## ThVB4 [Cmmm]
HSE06 results
calculated band-gap energy: 0.00 eV